* NiSi (space group Pnma), As-F pair (As on Si's site and F off-centre on a vacant Si site), MnP type structure, 96-site supercell, 3.00 Å apart, on lattice sites 2.65 Å apart, sharing no host neighbours, F beside 3 Ni: r2SCAN meta-GGA shortest F-Ni distance 2.01 Å, displacement of F off the lattice site 0.62 Å